Calculated properties

compound; space group; theory; remark; energy of mixing from KMgF3 and RbMgF3 in the Pm-3m structure [meV/atom]
ordered Rb₀.₅K₀.₅MgF₃; Fm3̄m; r2SCAN meta-GGA; doubtful: it includes the strain energy of another functional's geometry; 3.671